## Si(110) terminated with one H per outermost Si atom, etch step (*Si)(*SiH)SiF2 + H2O(g) → (*Si)SiF2(OH) + *SiH2 (H2O breaking the Si-Si chain bond; once the site has reacted with 1 HF), surface unit cell of 1.25 nm²
transition-state theory on RPBE//r2SCAN+rVV10 results
remark: r2SCAN+rVV10 missed its lab check on barriers
log10(rate/s⁻¹) per free site, from the gas at 1 Torr and 25 °C: -22.6
log10(rate/s⁻¹) per free site, from the gas at 1 Torr and 250 °C: -12.1
log10(rate/s⁻¹) per free site, from the gas at 1 Torr and 600 °C: -6.4